Compound; Space group; Case; Theory; Remark; Surface formation energy [J m⁻²]
HfV6Sn6; P6/mmm; (10-11) surface, 12.4 Å film; optB88-vdW; doubtful: it includes the strain energy of another functional's geometry; 1.27
orthorhombic Zn2CdTe3(100) surface; Cmc21; t_film = 6.6 Å; HSE06; -; 0.23
MgHg4Te5; R3m; (010) surface, 6.9 Å film; SevenNet-l3i5 (machine-learned potential); doubtful: the cell's symmetry or starting geometry may have kept it from a lower structure; 0.14
Ba2PdAu6Si; R-3m; (11-20) surface, 9.9 Å film; HSE06; doubtful: it includes the strain energy of another functional's geometry; 0.59